Simulation summary

r²SCAN gives a Ga atom (neighbours O at 1.82, 1.84 and 1.93 Å; H at 1.60 Å; nearest metal Ga at 2.71 Å; 1.6 Å from the defect) at an O vacancy holding one H (charge 0; as H on metal; the missing O was bonded to 3 Ga; nearest metals Ga at 1.6 Å, Ga at 2.1 Å, Ga at 2.1 Å, Zn at 3.4 Å and Ga at 3.5 Å) in amorphous GaZnO_x (Ga/Zn = 2/1) (remark: a learned potential made the glass; this form is never the stable one in HSE06) a spin-up minus spin-down s-electron count in the atomic PAW sphere of 0.039 electrons, a p contribution to the atom's net spin in its projector augmented-wave (PAW) sphere of 0.043 electrons and a l = 2 spin population in the atom's PAW augmentation sphere of 0.004 electrons.

detailed balance with unit sticking on rev-vdW-DF2 predicts that Mo((CH3)3CN)2(N(CH3)2)2 adsorbed on Si-terminated Mo3Si(110) (remark: this method missed its lab check on binding energies) has a log10 k_des (s⁻¹) at 200 °C of -8.1, a log10 k_des (s⁻¹) at 300 °C of -2.5 and a log10 k_des (s⁻¹) at 400 °C of 1.4.

r2SCAN ΔSCF on r2SCAN+rVV10 geometries predicts that a Br atom (bonded to H, and to 2 Mo of the surface) of intact adsorbed HBr on pristine Mo(110) (surface coverage 0.89 nm⁻²) (remark: not checked against measurements; at best metastable, as a reacted form is lower) has a chemical shift of the bromine 3d5/2 binding energy relative to bromine bonded to hydrogen in HBr vapour, corrected by adding the work function of the adsorbate-free surface of -1.72 eV, a ΔBE_initial(Br 3d5/2) vs. Br bonded to H in HBr(g), with Φ of the adsorbate-free surface added of 2.28 eV and a screening term in ΔEB(Br 3d5/2) relative to H-bound Br in HBr(g), with the adsorbate-free work function φ added to the Fermi-referenced EB of -4.00 eV.

transition-state theory on r2SCAN+rVV10 predicts that the reaction Ru(dmbd)(CO)3 → Ru(CO)3* + dmbd* (Ru(dmbd)(CO)3 = tricarbonyl(2,3-dimethylbutadiene)ruthenium) at a full inhibitor layer of butanethiol (bound by BuSH → C4H9S* + ½ H2; 5.6 per nm²) on pristine (100) surface of TiN (1.78 nm² supercell, gas pressure 10 Pa) (remark: not checked against measurements; from a constrained structure, not a true saddle; its electronic state is in doubt; the final products' energy is unknown; the inhibitors move aside, over an unknown barrier; the reference layer relaxed to a lower form; with estimated vibrations) has a log10 of the net turnover frequency in s⁻¹ at 150 °C, neglecting competing reactions of -74.2, a log10 of the net turnover frequency in s⁻¹ at 250 °C, neglecting competing reactions of -60.7 and a log10 of the net turnover frequency in s⁻¹ at 350 °C, neglecting competing reactions of -51.4.